DFT results

WC predicts that LiTaOsGe [F-43m] has a hole mass (harmonic mean over directions) of 0.481 m_e.
DFT-PBEsol gives Y2O2ClI [P4mm, tetragonal] (remark: doubtful) a hole mass (harmonic mean over directions) of 0.682 m_e.
vdW-DF3-opt1 gives ZnSc2ZrN4 [I-4] a hole mass (harmonic mean over directions) of 2.001 m_e.
MGGAC predicts that BeMg4Se5 [I-4] has a hole mass (harmonic mean over directions) of 0.611 m_e.
DFT-r2SCAN predicts that LaIn2O4I [P4/mmm, tetragonal] has a hole mass (harmonic mean over directions) of 0.769 m_e.
DFT-r2SCAN gives HgMg3Te3Se [R3m, rhombohedral] a hole mass (harmonic mean over directions) of 0.346 m_e, a highest zone-centre vibration of the computed cell of 287.5 cm⁻¹ and an energy of mixing from HgMg3Se4 and HgMg3Te4 in the P-43m structure of 9.691 meV/atom.
DFT-r2SCAN gives KNa3S2 [P-4m2] (remark: doubtful) a hole mass (harmonic mean over directions) of 4.619 m_e.
DFT-PBEsol gives Ge9Si5 [R3m] a hole mass (harmonic mean over directions) of 0.114 m_e, a shear modulus (Hill average) of 54.78 GPa, a Young's modulus (Hill average) of 132.9 GPa, an elastic constant C11 of 158.2 GPa and an elastic constant C12 of 41.63 GPa.
r2SCAN+D3(BJ)-ATM gives CaIn2Se4 [Fd-3m] a hole mass (harmonic mean over directions) of 0.782 m_e.
mBJ gives Ba4Hf3PbO12 [P4/mmm] a hole mass (harmonic mean over directions) of 0.620 m_e.
rVV10 gives Mg2CaI6 [C2/m, monoclinic] a hole mass (harmonic mean over directions) of 0.638 m_e, a shear modulus (Hill average) of 8.99 GPa, a Young's modulus (Hill average) of 23.13 GPa and a Poisson's ratio (Hill average) of 0.287.
HISS gives SrAg2GeS3Se [P1] a hole mass (harmonic mean over directions) of 0.420 m_e.
GLLB-SC predicts that HfSi3C4 [P-4m2, tetragonal] (remark: doubtful) has a hole mass (harmonic mean over directions) of 0.735 m_e.
HLE17 predicts that Zn4Sb2IBr [I-4, tetragonal] (remark: doubtful) has a hole mass (harmonic mean over directions) of 0.500 m_e.
DFT-r2SCAN predicts that In4Ga2AsP3Sb2 [P1, triclinic] (remark: doubtful: the gap is so narrow that the bands may be inverted) has a hole mass (harmonic mean over directions) of 0.067 m_e.
GLLB-SC gives BaHfN2 [I-42d, tetragonal] a hole mass (harmonic mean over directions) of 0.897 m_e.
DFT-PBEsol gives AgGaI4 [I-4] a hole mass (harmonic mean over directions) of 0.745 m_e, a shear modulus (Hill average) of 5.13 GPa, a Young's modulus (Hill average) of 12.79 GPa, an elastic constant C11 of 12.33 GPa and an elastic constant C12 of 3.60 GPa.
DFT-r2SCAN gives KBaYWO6 [F-43m] (remark: doubtful) a hole mass (harmonic mean over directions) of 1.679 m_e.
DFT-r2SCAN predicts that CuAlW2O8 [C2/c, monoclinic] (remark: doubtful) has a hole mass (harmonic mean over directions) of 3.009 m_e.
DFT-PBEsol predicts that Cd2HgZn2S5 [R3m, rhombohedral] has a hole mass (harmonic mean over directions) of 0.320 m_e.
DFT (LDA) predicts that NiAs2 [C2/c, monoclinic] (remark: doubtful: the gap is so narrow that the bands may be inverted) has a hole mass (harmonic mean over directions) of 0.421 m_e.
DFT-PBEsol gives CaZrSiGeO7 [P1, triclinic] (remark: doubtful) a hole mass (harmonic mean over directions) of 3.106 m_e.
DFT (LDA) gives NaSrCaInBr6 [R3, rhombohedral] (remark: doubtful: it relaxed to a cell whose proportions differ from the given one's by over 8%) a hole mass (harmonic mean over directions) of 2.045 m_e.
DFT-r2SCAN gives BaNb2O6 [Pbam, orthorhombic] (remark: doubtful) a hole mass (harmonic mean over directions) of 1.883 m_e.
DFT-r2SCAN gives Li2YSbTe3Se [Pm, monoclinic] a hole mass (harmonic mean over directions) of 0.324 m_e, a highest zone-centre vibration of the computed cell of 277.9 cm⁻¹ and an energy of mixing from Li2YSbTe4 and Li2YSbSe4 in the P2/m structure of -8.929 meV/atom.
DFT-r2SCAN gives Ba2LaO3F [P4/nmm] (remark: doubtful) a hole mass (harmonic mean over directions) of 1.269 m_e.
SOGGA predicts that Mg3AlGaO6 [R3m, rhombohedral] (remark: doubtful) has a hole mass (harmonic mean over directions) of 3.167 m_e.
r2SCAN+D3(BJ) predicts that CuAl4InO8 [R3m] (remark: doubtful) has a hole mass (harmonic mean over directions) of 5.410 m_e.
DFT-PBEsol predicts that Na2Li2BaP2 [R-3m, rhombohedral] (remark: doubtful) has a hole mass (harmonic mean over directions) of 0.457 m_e.
DFT-PBEsol predicts that MgZnGe2As4 [I-4, tetragonal] has a hole mass (harmonic mean over directions) of 0.070 m_e, a shear modulus (Hill average) of 30.74 GPa, a Young's modulus (Hill average) of 79.17 GPa, a highest zone-centre vibration of the computed cell of 304.9 cm⁻¹, an energy of mixing from MgGeAs2 and ZnGeAs2 in the I-42d structure of 12.37 meV/atom and a Poisson's ratio (Hill average) of 0.287.
vdW-DF2 gives SbAlF6 [R-3, rhombohedral] a hole mass (harmonic mean over directions) of 6.311 m_e, a shear modulus (Hill average) of 28.53 GPa, a Young's modulus (Hill average) of 71.26 GPa, an elastic constant C11 of 79.06 GPa and an elastic constant C12 of 14.77 GPa.
DFT-r2SCAN gives Zn3Pb3Se5Te [P3m1, trigonal] a hole mass (harmonic mean over directions) of 0.515 m_e.